Simulation summary

formula & case & method & remark & result \\
\hline
SiH3 adsorbed on Si-terminated TaSi2(10-12) precovered with 11.8 Si per nm² & 1.53 nm² cell & rev-vdW-DF2 & - & d$_{min}$(Si_ads-Si_surf) 2.34 Å; r(Si–H) within the adsorbate 1.49 Å \\
SiH$_{3}$SiH$_{2}$ adsorbed on Cl-precovered (9.9 nm⁻²) Si-terminated CoSi$_{2}$(111) & periodic surface cell of 1.12 square nanometres & rev-vdW-DF2 & the surface itself rearranges; the layer rearranges into a lower form than its reference; an adsorbed state may be short-lived; the layer has a lower arrangement that the search missed; may include a further rebuilding of the surface & d$_{min}$(Si_ads-Si_surf) 2.43 Å; longest Si-H bond length in the adsorbate 1.50 Å; Si-Si bond length of the adsorbed species 2.36 Å \\
SiH2CH3 adsorbed on Ni/Si-terminated NiSi(111) precovered with 6.9 Cl per nm² & 1.16 nm² cell & rev-vdW-DF2 & - & d$_{min}$(Si_ads-Si_surf) 2.35 Å; d$_{min}$(Si–Ni), adsorbate Si to surface Ni 2.41 Å; d$_{min}$(H–Ni), adsorbate H to surface Ni 1.60 Å; r(C–H) within the adsorbate 1.10 Å; r(C–Si) within the adsorbate 1.87 Å; longest Si-H bond length in the adsorbate 1.61 Å \\
SiH$_{2}$CH$_{3}$ adsorbed on I-precovered (5.2 nm⁻²) Si-terminated NbSi$_{2}$(10$\bar{1}$2) & periodic surface cell of 1.53 square nanometres & rev-vdW-DF2 & the layer rearranges into a higher form than its reference, and a lower one may exist & d$_{min}$(Si_ads-Si_surf) 2.44 Å; d$_{min}$(Si–Nb), adsorbate Si to surface Nb 2.63 Å; d$_{min}$(H–Nb), adsorbate H to surface Nb 1.87 Å; r(C–H) within the adsorbate 1.10 Å; r(C–Si) within the adsorbate 1.88 Å; r(Si–H) within the adsorbate 1.74 Å \\
SiHCl2 adsorbed on Si-terminated PtSi(011) (axes b < a < c) precovered with 4.4 PF3 per nm² & periodic surface cell of 1.58 square nanometres & rev-vdW-DF2 & the surface itself rearranges; the layer rearranges into a higher form than its reference, and a lower one may exist; an adsorbed state may be short-lived; the layer has a lower arrangement that the search missed; the search may have missed a lower arrangement of the layer & d$_{min}$(Si_ads-Si_surf) 2.35 Å; longest Cl-Si bond length in the adsorbate 2.08 Å; r(Si–H) within the adsorbate 1.48 Å \\